Calculated properties

compound & symmetry & case & theory & remark & formation energy [eV] \\
\hline
InGa3Te2Se2 & P3m1 & neutral Ga(Te) center (site 1 of 2), supercell size: 32 atoms, reference: pure elements & PBE+D3(BJ) & - & 2.04 \\
ZrTi3Si8 & Amm2 & neutral V(Si) center (next to 4 Si, 3 Ti and 1 Zr), supercell size: 36 atoms, reference: pure elements & r2SCAN meta-GGA & - & 1.26 \\
Ga4Se3S & P3m1 & neutral S vacancy, 32-atom cell, from the pure elements & DFT-LDA & doubtful: it includes the strain energy of another functional's geometry & 3.48 \\
Li2ZrTeO6 & R3 & neutral V(Te) center, supercell size: 40 atoms, reference: pure elements & r2SCAN meta-GGA & - & 13.89 \\
InGaAlSb3 & P1 & neutral In vacancy (site 2 of 2), 24-atom cell, from the pure elements & r2SCAN meta-GGA & doubtful & 2.59 \\
Ge2SiN4 & I-42d & neutral Li interstitial, 28-atom cell, from the pure elements & DFT (PBE) & - & 2.66 \\
ZrTi5N6 & C2/m & neutral V(N) center (next to 5 Ti and 1 Zr), supercell size: 36 atoms, reference: pure elements & r2SCAN meta-GGA & doubtful: it includes the strain energy of another functional's geometry & 3.07 \\
MgGeO3 & R32 & neutral O(i) center, supercell size: 40 atoms, reference: pure elements & DFT (PBEsol) & - & 2.04 \\
Pb3O4 & P4_2/mbc & neutral V(O) center (site 1 of 2), oxygen-rich, 28 atoms/cell & PW91 & - & 1.78 \\
orthorhombic PdSe2 & - & neutral Pd(Se) center, palladium-rich, 24 atoms/cell & optB88-vdW & doubtful: it includes the strain energy of another functional's geometry & 0.50 \\
hcp Ru & P6_3/mmc & neutral Ru(i) center, supercell size: 36 atoms, reference: pure elements & DFT (PBE) & doubtful: it includes the strain energy of another functional's geometry & 12.20 \\
TiPdGe & P31m & neutral Ti vacancy, 27-atom cell, from the pure elements & DFT (PBEsol) & doubtful: it includes the strain energy of another functional's geometry & 2.60 \\
MgCdHgSe3 & P3m1 & neutral Hg(Mg) center, supercell size: 24 atoms, reference: pure elements & PET-OMat-S (machine-learned potential) & - & 2.14 \\
NbWS2Se2 & P3m1 & neutral W vacancy, 24-atom cell, from the pure elements & optB88-vdW & doubtful: it includes the strain energy of another functional's geometry & 4.81 \\
TaWS2Se2 & P3m1 & neutral Ta(W) center, supercell size: 24 atoms, reference: pure elements & PBE+rVV10L & doubtful: it includes the strain energy of another functional's geometry & -0.77 \\
SnGe3 & P-4m2 & neutral V(Ge) center (next to 2 Ge and 2 Sn), germanium-rich, 32 atoms/cell & r2SCAN meta-GGA & doubtful: it includes the strain energy of another functional's geometry & 2.09 \\